Calculated properties

Crystal & System & Method & Remark & Result \\
\hline
hydroxyl-covered monoclinic HfO$_{2}$($\bar{1}$11) with OH densities of 2.3 nm⁻² (terminal) and 2.3 nm⁻² (bridging) & C atom (bonded to H and 2 N; C-N 1.33 Å) of intact adsorbed 1,2,4-triazole, adsorbed at an areal density of 0.76/nm² & r²SCAN ΔSCF on r²SCAN+rVV10 geometries & not checked against measurements & core-level C 1s binding-energy shift (relative to C bonded to H and 2 N in gaseous triazole, 1.32 and 1.34 Å from its heavy neighbours) -0.67 eV; initial-state part of the C 1s shift (relative to C bonded to H and 2 N in gaseous triazole, 1.32 and 1.34 Å from its heavy neighbours) 0.57 eV; final-state (screening) part of the C 1s shift (relative to C bonded to H and 2 N in gaseous triazole, 1.32 and 1.34 Å from its heavy neighbours) -1.24 eV \\
bare (110) face of RuAl & C atom (bonded to H and 2 C, and to Ru of the surface; one of 2 alike) of intact adsorbed pyrrole, adsorbed at an areal density of 1.00/nm² & PBEsol ΔSCF on r²SCAN+rVV10 geometries & not checked against measurements & core-level C 1s binding-energy shift (relative to C bonded to H and 2 C in gaseous pyrrole, after adding the adsorbate-free surface's work function) -0.93 eV \\
pristine iridium (111) substrate & C atom (bonded to 2 H and 2 C; C-C 1.52 Å) of intact adsorbed BuSH, adsorbed at an areal density of 0.98/nm² & RPBE ΔSCF on r²SCAN+rVV10 geometries & not checked against measurements & core-level C 1s binding-energy shift (relative to C bonded to 2 H and 2 C in gaseous BuSH, 1.52 and 1.53 Å from its heavy neighbours, after adding the adsorbate-free surface's work function) -0.86 eV \\
(101) face of alpha-cristobalite SiO$_{2}$ carrying 4.9 hydroxyls per square nanometre as single silanols & C atom (in C4H8O; bonded to 3 H and C) of reacted butanal (turned into C4H9O2 (with OH from the slab, on Si)), adsorbed at an areal density of 0.61/nm² & r²SCAN ΔSCF on r²SCAN+rVV10 geometries & not checked against measurements; other products may be lower & core-level C 1s binding-energy shift (relative to C bonded to 3 H and C in gaseous butanal) -0.66 eV; initial-state part of the C 1s shift (relative to C bonded to 3 H and C in gaseous butanal) -0.03 eV; final-state (screening) part of the C 1s shift (relative to C bonded to 3 H and C in gaseous butanal) -0.63 eV \\
pristine α-Al$_{2}$O$_{3}$(0001) & C atom (bonded to 3 H and O) of intact adsorbed SiMe3(OMe), adsorbed at an areal density of 0.73/nm² & PBEsol ΔSCF on r²SCAN+rVV10 geometries & not checked against measurements; at best metastable, as a reacted form is lower & core-level C 1s binding-energy shift (relative to C bonded to 3 H and O in gaseous SiMe3(OMe)) 0.02 eV \\
clean (100) surface of silicon with p(2×2) ordering of buckled dimers & C atom (in C4H10Ga; bonded to 2 H, C and Ga; one of 2 alike) of reacted GaEt3 (split into C4H10Ga (on Si) and C2H5 (on Si)), adsorbed at an areal density of 0.85/nm² & HSE06 ΔSCF on r²SCAN+rVV10 geometries & not checked against measurements; other products may be lower & core-level C 1s binding-energy shift (relative to C bonded to 2 H, C and Ga in gaseous GaEt3) -0.78 eV \\
amorphous Si3N4 with 4.3 NH2 and 4.3 NH per nm² & C atom (in C5HF6O2, which has no bond to the surface; bonded to O and 2 C; one of 2 alike) of reacted hexafluoroacetylacetone (enol) (split into C5HF6O2 (with no bond to the surface) and H (on N)), coverage 0.86 per nm² & r²SCAN ΔSCF on r²SCAN+rVV10 geometries & not checked against measurements; one small patch, and a learned potential made the glass; the surface is metastable, as it has a lower form; other products may be lower; less sure, as electrons probably drifted into a level that the hole pulls down & C 1s BE shift from the C site in an isolated Hhfac molecule coordinated to O and 2 C (adjacent non-hydrogen atoms at 1.23, 1.43 and 1.54 Å) -3.28 eV; final-state (screening) part of the C 1s shift (relative to C bonded to O and 2 C in gaseous Hhfac, 1.23, 1.43 and 1.54 Å from its heavy neighbours) -1.15 eV \\
p(2×1)-O/Mo(110) (0.5 ML, threefold hollow) & C atom (in C3H9Si; bonded to 3 H and Si; one of 3 alike) of reacted SiHMe3 (split into C3H9Si (on O) and H (on Mo)), adsorbed at an areal density of 0.89/nm² & r²SCAN ΔSCF on r²SCAN+rVV10 geometries & not checked against measurements; other products may be lower & core-level C 1s binding-energy shift (relative to C bonded to 3 H and Si in gaseous SiHMe3, after adding the adsorbate-free surface's work function) -0.73 eV; initial-state part of the C 1s shift (relative to C bonded to 3 H and Si in gaseous SiHMe3, after adding the adsorbate-free surface's work function) 0.98 eV; final-state (screening) part of the C 1s shift (relative to C bonded to 3 H and Si in gaseous SiHMe3, after adding the adsorbate-free surface's work function) -1.71 eV \\